DFT results

r2SCAN+rVV10 with HSE06 band edges gives the monoclinic Y2S3(10-1)/trigonal CaMg2Sb2(0001) interface a valence offset (film less substrate) of -1.49 eV and a conduction offset (film less substrate) of -0.327 eV.
r2SCAN meta-GGA gives monoclinic GeNbTe6 (Pm, monoclinic) an energy of formation of -0.12 eV per atom.
r2SCAN+rVV10 gives C2/c BiVO4(010) on Pca21 ZrO2(100) a work of separation of 2.23 J/m², a shortest distance across of 2.26 Å and an interface dipole of -0.0135 eV.
r2SCAN+rVV10 gives tetragonal PrOCl(001) on a cubic CaSe(100) substrate a work of separation of 0.807 J/m², a shortest distance across of 2.69 Å and an interface dipole of 0.822 eV.
r2SCAN+rVV10 with HSE06 band edges gives P42/mnm MgF2(101) on P63/mmc WSe2(0001) a valence offset (film less substrate) of -5.31 eV and a conduction offset (film less substrate) of 2.91 eV.
DD-RSH-CAM with spin-orbit coupling gives orthorhombic La2CdO4 (Pnma, orthorhombic) a computed band gap of 4.68 eV.
r2SCAN+rVV10 with HSE06 band edges predicts that F-43m CuBr(110) on Fdd2 Sr3As4(010) has a valence offset (film less substrate) of -0.894 eV and a conduction offset (film less substrate) of 0.163 eV.
r2SCAN+rVV10 predicts that trigonal CaMg2As2(10-11) on a brownmillerite Ba2In2O5(100) substrate has a work of separation of 1.99 J/m², a shortest distance across of 1.89 Å and an interface dipole of -1.32 eV.